| compound | symmetry | functional | crystal density [g/cm³] | crystal binding energy relative to isolated atoms [eV/atom] | electronic DOS g(E<sub>F</sub>) [per eV per atom] |
|---|---|---|---|---|---|
| Sc<sub>4</sub>HfSiN<sub>4</sub> | R-3m, no. 166 | r²SCAN | 5.72 | 6.45 | 0.228 |